Computed values

| compound | space group | system | theory | remark | result |
|---|---|---|---|---|---|
| a-SiO$_2$ with a surface OH coverage of 4.1 per nm² | - | reaction O-H* + HfI4 → O-HfI3* + HI at a full inhibitor layer of bis(dimethylamino)dimethylsilane (bound by SiMe2(NMe2)2 + H* → SiC4H12N* + C2H7N; 2.1 per nm²), less one molecule per cell,, cell footprint 1.45 nm² | rev-vdW-DF2//r2SCAN+rVV10 | not checked against measurements; one patch of a glass that a learned potential made; the reference layer relaxed to a lower form; the separated products may be too high; the slab has a lower form | reaction energy (from the separated reactants to the separated products) -0.17 eV |
| α-aluminum oxide | R$\bar{3}$c | H$_{i}$ defect, spin magnetic moments of 0 and 1 μB in charge states +1 and 0, respectively | HISS | one charge is never the lowest (negative U); this method missed its lab check | transition level above valence band (+1/0) 6.80 eV; transition level below conduction band (+1/0) 2.65 eV |
| amorphous form of InGaZnO$_4$ | - | Zn atom (bonded to 4 O at 1.87 to 2.03 Å), pristine, quenched model 8 | r2SCAN with semicore states | such values missed their lab check; a learned potential made the glass | quadrupole coupling C_Q of ⁶⁷Zn 26.5 MHz |
| BaPd$_2$As$_2$ | I4/mmm | r2SCAN-optimized geometry | r2SCAN + Boltzmann transport with a constant relaxation time | this method missed its lab check on Hall coefficients for a constant mean free path; a component's sign depends on the scattering that is assumed; so anisotropic that a polycrystal's value can lie far from the mean | ordinary weak-field Hall coefficient at 295 K (negative if electron-like) (field along a) 0.116 ×10⁻¹⁰ m³/C; ordinary weak-field Hall coefficient at 295 K (negative if electron-like) (field along c) 1.98 ×10⁻¹⁰ m³/C; ordinary weak-field Hall coefficient at 295 K (negative if electron-like) (averaged over directions) 0.737 ×10⁻¹⁰ m³/C |